{"compound": "Ir6Zn3AlGa2", "space_group": "Cmmm", "method": "r2SCAN meta-GGA", "mean distance from Ga to its 8 nearest neighbours [Å]": 2.587}